Computed values

At the r2SCAN meta-GGA level, an O atom (bonded to 2 In and 1 Ga; 2.72 Å from the defect) at interstitial H (charge -1; as a hydroxyl; nearest metals Ga at 2.5 Å, Ga at 2.5 Å, Ga at 2.8 Å, Ga at 2.9 Å and In at 3.0 Å) in amorphous-phase InGaZnO4 (remark: not checked against measurements; a learned potential made the glass; metals trap two of the electrons, and in HSE06 such forms are almost never as stable as charge +1; includes a lasting rearrangement of the glass; without the cell's charged background, about 0.2 eV higher per unit of positive charge; with the core hole its sign may differ) shows an initial-state O 1s binding-energy shift (relative to its element's mean in the defect-free film) of -0.16 eV and an initial-state O 1s binding-energy shift (relative to the same atom without the defect) of -0.14 eV.
At the r2SCAN+rVV10 level, layered hexagonal AlN, held flat, with Zr substituted on 6.25% of cation sites and 2.08% of cation sites left vacant for charge compensation (zero external stress, random alloy modelled by one Al44Zr3N48 SQS) shows a mean Bader charge of Al of 2.52 e, a mean Bader charge of Zr of 2.34 e and a mean Bader charge of N of -2.46 e.
According to detailed balance with unit sticking on r2SCAN+rVV10//rev-vdW-DF2, cyclo[CH(SiH3)CHCHCHCH] adsorbed on Sc/Si-terminated ScSi(010) (axes c < a < b) (remark: the same calculation in rev-vdW-DF2 missed its lab check on binding energies; the program warned about an electronic state) has a log10 of the desorption rate constant in s⁻¹ (200 °C) of -6.3, a log10 of the desorption rate constant in s⁻¹ (300 °C) of -2.1 and a log10 of the desorption rate constant in s⁻¹ (400 °C) of 0.9.
At the r2SCAN+rVV10 with HSE06 band edges + a hydrogenic model with r2SCAN's band mass level, lithium at an interstitial site in α-As2Te3 [C2/m] (remark: a lower state may be missing; spin-orbit coupling matters here, and is left out; this method missed its lab check) shows a transition level above valence band (+1/0) of 0.76 eV and a transition level below conduction band (+1/0) of 0.00 eV.
At the rev-vdW-DF2 level, the sublimation 1/2 La2(C4H14NSi2)6(s) → LaC12H42N3Si6(g) (C4H14NSi2 has SMILES C[SiH](C)[N-][SiH](C)C) (molecular solid, P-1, 2 f.u. per primitive cell) (remark: this method missed its lab check on differences between like compounds; probably too high, as the crystal has no thermal expansion or disorder) shows a sublimation entropy at 298 K and 1 bar of 337 J/(mol K).
At the rev-vdW-DF2 level, a supported Sb_6 cluster on bare m-HfO2(-111) (non-reacted adsorption configuration) (remark: the same calculation in r2SCAN+rVV10 missed its lab check; a larger cell may hold a lower, longer shape; the flat form isn't level) shows an energy of the heaped or upright form less the flat-lying form of -1.04 eV.
According to ωB97M-V//ωB97X-D3(BJ), the gas-phase dissociative electron attachment e⁻ + Co(MeCp)2 → Co(MeCp)⁻ + MeCp (remark: not checked against measurements) has a thermochemical threshold energy at 0 K of 2.96 eV.
According to r2SCAN meta-GGA, w-GaN:Fe with Fe at 25% of cation sites (zero stress, one Ga36Fe12N48 special quasirandom structure (SQS), single-domain) (remark: not checked against measurements; the gap is narrow, which makes responses unsure; an electronic state is unsure) has an elastic constant C11 of 327 GPa, an elastic constant C12 of 137 GPa, an elastic constant C13 of 111 GPa, an elastic constant C33 of 351 GPa and an elastic constant C44 of 84 GPa.
According to DFT (PBEsol), TiO2 (anatase) ((112)-oriented film under -3% biaxial strain, space group C2/c, axes of the ideal anatase cell with a ≤ b) (remark: the same calculation in PBEsol on the r2SCAN+rVV10 structure missed its lab check) has an optical permittivity along a of 6.88, an optical permittivity along b of 6.88 and an optical permittivity along c of 6.27.
According to transition-state theory on r2SCAN+rVV10, SiH2Cl2 adsorbed on amorphous Al2O3 with 7.2 OH per nm² (1.11 nm² cell) (remark: not checked against measurements; includes a surface proton's move; one patch of a glass that a learned potential made; the slab has a lower form) has a Arrhenius activation energy of molecular desorption (250 °C) of 0.97 eV, a log10 of the prefactor of molecular desorption in s⁻¹ (250 °C) of 17.5, a log10 of the rate constant of molecular desorption in s⁻¹ (150 °C) of 6.0, a log10 of the rate constant of molecular desorption in s⁻¹ (250 °C) of 8.2, a log10 of the rate constant of molecular desorption in s⁻¹ (350 °C) of 9.7 and a log10 of the rate constant of molecular desorption in s⁻¹ (450 °C) of 10.7.
According to r2SCAN meta-GGA, interstitial H in amorphous Ga-Zn-O with an Ga/Zn atomic ratio of 1/2 (28 sampled electron trap sites, EF at the CBM) (remark: a learned potential made the glass) has a share of sites whose stable charge is +1 of 100 %.
According to PBEsol on HSE06 geometries, copper incorporated on the zirconium sublattice in monoclinic O2Zr [P21/c] (charge 0, spin 1/2, about C1 symmetry, nucleus: Cu with 4 O at 1.81 to 1.89 Å, part of the defect, 3.07 Å from the atom with the most spin) (remark: not checked against measurements) has a quadrupole coupling eQVzz/h of ⁶³Cu of 74.1 MHz.